{"formula": "step in which adsorbed CHCHCHCCCHO and adsorbed O react to give adsorbed CHCHCHCCCO and adsorbed OH on Ru(10-11)", "xc": "optB88-vdW//rev-vdW-DF2", "remark": "not checked against measurements", "energy of reaction with all species adsorbed separately [eV]": 0.84}
{"formula": "decomposition of surface-bound MoO3 to surface-bound MoO2 and oxygen adatom on Mo(111)", "xc": "optB88-vdW//rev-vdW-DF2", "remark": "this method puts whole depositions too far uphill", "energy of reaction with all species adsorbed separately [eV]": 0.38}
{"formula": "elementary step TaBr5* + AlH3* → AlH3Br* + TaBr4* on Al-terminated Al3Ta(110)", "xc": "optB88-vdW//rev-vdW-DF2", "remark": "this method puts whole depositions too far uphill", "energy of reaction with all species adsorbed separately [eV]": -1.06}
{"formula": "decomposition of surface-bound CH3CH(CH3)NCHCNC(CH3)CH3 to surface-bound CH3CH(CH3)NCHCNC(CH2)CH3 and hydrogen adatom on Ni(111)", "xc": "optB88-vdW//rev-vdW-DF2", "remark": "not checked against measurements", "energy of reaction with all species adsorbed separately [eV]": 0.20}
{"formula": "SiOCH model surface of methylated a-SiO2 (2.8 Si-CH3/nm², 1.4 OH/nm²)", "case": "reaction O-H* + Ru(cymene)(chd) → O-Ru(chd)(cymene·H)* (Ru(cymene)(chd) = (1,3-cyclohexadiene)(p-cymene)ruthenium) at a full inhibitor layer of bis(dimethylamino)dimethylsilane (bound by SiMe2(NMe2)2 + H* → SiC4H12N* + C2H7N; 0.7 per nm²), 1.45 nm² cell", "xc": "optB88-vdW//r2SCAN+rVV10", "remark": "not checked against measurements; one patch of a glass that a learned potential made; the slab may have a lower form", "E(adsorbed products) − E(separated reactants) [eV]": -0.18}
{"formula": "the reaction TiCpCl3* + H* → TiCpCl2* + HCl* on Al-terminated Al3Ti(110)", "xc": "optB88-vdW//rev-vdW-DF2", "remark": "this method puts whole depositions too far uphill", "energy of reaction with all species adsorbed separately [eV]": 0.60}
{"formula": "NiAl(110) at a terrace Cl density of 6.5 per nm²", "case": "etch step *AlCl + *Cl → AlCl2(g) (the Al is an adatom, and takes Cl from the terrace), 0.92 nm² cell", "xc": "RPBE//r2SCAN+rVV10", "remark": "not checked against measurements; the open-shell product is less sure", "ΔE_rxn (to separated products) [eV]": 1.68, "product desorption energy [eV]": 1.99, "energy cost of releasing the gaseous product from its lowest adsorbed form found [eV]": 2.16}
{"formula": "fluorine-passivated Si(100)-2×1 surface with one fluorine atom on each dimer atom", "case": "etch step (*Si)2(*SiF)CF → the surface without it + CF2(g) (CF2 leaving, with its neighbour's F; C in place of the reacting Si atom), 1.18 nm² cell", "xc": "HSE06-D3(BJ)//r2SCAN+rVV10", "remark": "r2SCAN+rVV10 missed its lab check on desorption; for the first to leave a perfect terrace", "reaction energy ΔE with the products at infinite separation [eV]": 6.28}
{"formula": "the reaction CH2CHCCH2* → CH2CCHCH* + H* on Rh(111)", "xc": "rev-vdW-DF2", "remark": "not checked against measurements", "energy of reaction with all species adsorbed separately [eV]": -0.09}
{"formula": "H-covered GaN(0001), strained by −1.5% in its plane", "case": "reaction H* + H* → H2(g) (recombinative desorption) at two neighbouring top atoms (Ga-H and Ga-H), H on three top atoms in four, 1.02 nm² cell", "xc": "HSE06-D3(BJ)//r2SCAN+rVV10", "remark": "not checked against measurements", "ΔE_rxn (separated products) [eV]": 2.58, "reaction energy ΔE before by-product desorption, products adsorbed [eV]": 2.31, "desorption energy of the gaseous product [eV]": 0.27}
{"formula": "bare (111) face of copper", "case": "reaction HfCp(NMe2)3 → Hf(C5H5)(NMe2)2* + NMe2* (HfCp(NMe2)3 = (cyclopentadienyl)tris(dimethylamido)hafnium) at a full inhibitor layer of methanesulfonic acid (bound by MeSO3H → CH3SO3* + ½ H2; 5.4 per nm²), less one molecule per cell,, 1.48 nm² cell", "xc": "rev-vdW-DF2//r2SCAN+rVV10", "remark": "not checked against measurements; the inhibitors move aside, over an unknown barrier; the reference layer relaxed to a lower form", "E(adsorbed products) − E(separated reactants) [eV]": 0.88}
{"formula": "a-HfO2 with a surface OH coverage of 6.7 per nm²", "case": "reaction O-H* + Hf(NMe2)4 → O-Hf(NMe2)3* + HNMe2 (Hf(NMe2)4 = tetrakis(dimethylamido)hafnium) at a full inhibitor layer of (diethylamino)trimethylsilane (bound by SiMe3(NEt2) + H* → SiC3H9* + C4H11N; 2.5 per nm²), 1.19 nm² cell", "xc": "ωB97M-V//r2SCAN+rVV10", "remark": "not checked against measurements; a surface atom is drawn up, over an unknown barrier; one patch of a glass that a learned potential made", "E(adsorbed products) − E(separated reactants) [eV]": -0.70, "net reaction energy with reactants and products at infinite separation [eV]": -0.15}
{"formula": "the reaction CCCHCH(O)O* → CHCC* + HCOO* on W(110)", "xc": "r2SCAN+rVV10//rev-vdW-DF2", "remark": "not checked against measurements", "energy of reaction with all species adsorbed separately [eV]": 0.07}
{"formula": "step in which adsorbed CH3NC(CH3)O and adsorbed O react to give adsorbed CH3C(O)NCH2 and adsorbed OH on Ir(111)", "xc": "optB88-vdW//rev-vdW-DF2", "remark": "not checked against measurements", "energy of reaction with all species adsorbed separately [eV]": 0.27}
{"formula": "the reaction Ti(C6H6)2* → Ti(C6H6)* + C6H6* on Si-terminated C54-TiSi2(111) precovered with 17.6 Si per nm²", "case": "1.82 nm² cell", "xc": "rev-vdW-DF2", "remark": "this method puts whole depositions too far uphill; the surface itself rearranges; the layer rearranges into a lower form than its reference; an adsorbed state may be short-lived; the layer is metastable", "energy of reaction with all species adsorbed separately [eV]": -1.11}